DFT results

HSE06 hybrid DFT gives P(S) (4-fold site) in Sc₃S₄ (P1̄) (sublattice concentration 1/16) a substitution energy of 1.54 eV. PET-OMAD-S (machine-learned potential) gives Te(S) in CdZn₃S₂Se₂ (P4̄m2) (sublattice concentration 1/8) a substitution energy of 0.94 eV. BEEF-vdW gives S(O) (next to 2 Al and 2 Mg) in CaTi2O4-type magnesium aluminate (sublattice concentration 1/40) a substitution energy of 5.74 eV. PET-OMAD-S+D3(BJ) (machine-learned potential) predicts that Sn(Bi) (site 3 of 3) in ScBi₃Sb₂Te₉ (P3m1) (sublattice concentration 1/9) has a substitution energy of -0.27 eV. PET-OMat-S (machine-learned potential) predicts that P(Ge) (site 1 of 5) in Sn₃Si₃CGe₅ (Cm) (sublattice concentration 1/15) has a substitution energy of -0.35 eV. r2SCAN+rVV10 predicts that Ti(Hf) in HfNiAl₅ (P4/mmm) (sublattice concentration 1/4) has a substitution energy of 0.08 eV. r2SCAN meta-GGA gives Ge substituting for Al (next to 4 Al, 4 Nb and 4 Ti) in Ti3NbMoAl3 (P4mm) (1 in 12) a substitution energy of -0.54 eV. DFT (PBEsol) gives Cs substituting for K in K2Pt (Fm-3m) (1 in 16) a substitution energy of -0.19 eV.